Formula  Symmetry  Functional  Energy above hull [meV/atom]  Cohesive energy [eV/atom]  Density [g/cm³]
Cr5Al  Cmmm  r2SCAN  16  3.58  5.97